Task: estimate the PET-MAD-S 1.6 (machine-learned potential) result for Y2Sc3In2N7 [I4mm, #107].
Answer: formation energy -1.46 eV per atom

Task: estimate the PBEsol result for KRb3Cu2Au2Cl4Br8 [P-4m2, #115].
Answer: formation energy -1.06 eV per atom

Task: estimate the HSE06 result for Ca2Ni2Zn [Immm, #71] (remark: doubtful: it includes the strain energy of another functional's geometry).
Answer: formation energy -0.18 eV per atom

Task: estimate the PBEsol result for V2SnO6 [P-31m].
Answer: formation energy -2.16 eV per atom